First-principles data

CaPd2AsP (I4mm, no. 107) / r2SCAN / elastic tensor component C11: 167 GPa / elastic tensor component C12: 57.7 GPa / elastic tensor component C13: 88.7 GPa / elastic tensor component C33: 169 GPa / elastic tensor component C44: 45.5 GPa / elastic tensor component C66: 26.7 GPa
C12H20N12Na2NiO18 (P-1, no. 2) / r2SCAN+rVV10 / elastic tensor component C11: 30.8 GPa / elastic tensor component C12: 20.5 GPa / elastic tensor component C13: 23.4 GPa / elastic tensor component C22: 98.3 GPa / elastic tensor component C23: 42.3 GPa / elastic tensor component C33: 67.1 GPa